Simulation summary

Q: What does RPBE give for Cu self-diffusion along the Σ19 (331)[1-10] symmetric tilt grain boundary in fcc Cu (remark: the same calculation in r2SCAN missed its lab check)?
A: The activation enthalpy of diffusion in the [11̄0] direction, including any defect formation enthalpy is 0.94 eV, the activation enthalpy of diffusion in the [116̄] direction, including any defect formation enthalpy is 0.99 eV and the activation energy in the easiest direction minus the bulk value is -0.75 eV.